## MoCl4* → MoCl3* + Cl* on Mo(110) with 8.0 × 10¹⁴ Cl atoms/cm² present beforehand, surface cell area 1.12 nm²
optB88-vdW//rev-vdW-DF2 results
remark: the same calculation in rev-vdW-DF2 missed its lab check on clean surfaces' barriers; the barrier may be far too high, as the path may not begin at the reactant's lowest pose
ETS(covered) − ETS(clean), both relative to the gas phase: 5.46 eV

## reaction Ru(EtCp)(dmpd)* → Ru(CH3C(CH)CHC(CH2)CH3)(EtCp)* + H* on Ru(0001) precovered with 0.6 dmpd per nm², 1.59 nm² cell, dmpd: 2,4-dimethylpentadienyl
rev-vdW-DF2 results
remark: this method missed its lab check on clean surfaces' barriers; it binds differently on the clean surface
ETS(covered) − ETS(clean), both relative to the gas phase: 0.34 eV

## reaction Al(N(CH3)2)3* → Al(N(CH3)2)2* + N(CH3)2* on Al/Rh-terminated RhAl(110) precovered with 12.4 F per nm², surface cell area 1.77 nm²
rev-vdW-DF2 results
remark: this method missed its lab check on clean surfaces' barriers; the layer has a lower arrangement that the search missed; the surface itself rearranges; the layer rearranges into a lower form than its reference; may include a further rebuilding of the surface; it binds differently on the clean surface
ETS(covered) − ETS(clean), both relative to the gas phase: -0.27 eV

## the reaction SiH2Cl2* → SiH2Cl* + Cl* on Ni/Si-terminated NiSi(111) precovered with 1.9 acac per nm², 1.54 nm² cell, acac: acetylacetonate
RPBE//rev-vdW-DF2 results
remark: it binds differently on the clean surface; the clean surface's cell may differ in width; the clean surface's value is doubtful
ETS(covered) − ETS(clean), both relative to the gas phase: 0.01 eV

## Al(CH3)2Cl* → Al(CH3)Cl* + CH3* on CH3-precovered, Al-terminated θ-CuAl2(001) (6.8 CH3/nm²), surface cell area 1.46 nm²
r2SCAN+rVV10//rev-vdW-DF2 results
remark: the same calculation in rev-vdW-DF2 missed its lab check on clean surfaces' barriers; the surface itself rearranges; the layer rearranges into a higher form than its reference, and a lower one may exist; it binds differently on the clean surface
ETS(covered) − ETS(clean), both relative to the gas phase: 1.47 eV

## reaction Rh(acac)(cod)* → Rh(cod)* + acac* on Rh(111) precovered with 1.3 acac per nm², 1.57 nm² cell, acac: acetylacetonate, cod: 1,5-cyclooctadiene
rev-vdW-DF2 results
remark: this method missed its lab check on clean surfaces' barriers; the clean surface's value is doubtful
ETS(covered) − ETS(clean), both relative to the gas phase: 0.35 eV

## dissociation of adsorbed N2H4 into adsorbed NH2NH and H on the Ir(111) surface precovered with 1.2 MeCp ligands per nm², surface cell area 1.61 nm²
r2SCAN+rVV10//rev-vdW-DF2 results
remark: the same calculation in rev-vdW-DF2 missed its lab check on clean surfaces' barriers; the clean surface's cell may differ in width
ETS(covered) − ETS(clean), both relative to the gas phase: 0.33 eV

## reaction Al(CH3)3* → Al(CH3)2* + CH3* on Al/Sc-terminated Al3Sc(111) precovered with 8.6 Cl per nm², surface cell area 1.16 nm²
optB88-vdW//rev-vdW-DF2 results
remark: the same calculation in rev-vdW-DF2 missed its lab check on clean surfaces' barriers; it binds differently on the clean surface
ETS(covered) − ETS(clean), both relative to the gas phase: 1.36 eV

## surface reaction CH2CHCH2(ads) → CH2CHCH(ads) + H(ads) on Co/Si-terminated CoSi(100) with 13.7 Si adatoms per nm², surface cell area 1.17 nm²
r2SCAN+rVV10//rev-vdW-DF2 results
remark: the same calculation in rev-vdW-DF2 missed its lab check on clean surfaces' barriers; the barrier may be far too high, as the path may not begin at the reactant's lowest pose; the slab's lower magnetic state isn't used
ETS(covered) − ETS(clean), both relative to the gas phase: 0.54 eV

## reaction Ni(tmeda)Cl2* → Ni(CH3N(CH2)CH2CH2N(CH3)CH3)Cl2* + H* on Al/Ni-terminated NiAl(110) precovered with 12.2 Al per nm², 1.64 nm² cell, tmeda: tetramethylethylenediamine
RPBE//rev-vdW-DF2 results
remark: only an estimate, as no saddle converged; may be bound too weakly, as this method favours another spin; it binds differently on the clean surface
ETS(covered) − ETS(clean), both relative to the gas phase: -0.95 eV